DFT results

Crystal  Symmetry  Case  Theory  Remark  Result  observed
zinc-blende InSb  F-43m  -1% uniaxial strain along [110]  HSE  doubtful: the k-mesh, or the interpolation on it, may be too coarse  calculated lowest direct band-gap energy E_dir 0.323 eV; σ_uniaxial (tensile > 0) -0.728 GPa  unstrained InSb (zincblende, F-43m): band gap = 0.17 eV (300 K)
ordered Sn₀.₅Ge₀.₅S₀.₅Te₀.₅  #160  +2.4% biaxial strain parallel to (0001), zero out-of-plane strain  GW (G₀W₀@HSE06)  -  calculated lowest direct band-gap energy E_dir 0.345 eV  -
Sc₂Se₂Te  #71  4 GPa  CAM-B3LYP  -  calculated lowest direct band-gap energy E_dir 4.527 eV  -
K2CdSnS4  I-4  at 2 GPa  HSE  -  calculated lowest direct band-gap energy E_dir 2.804 eV  -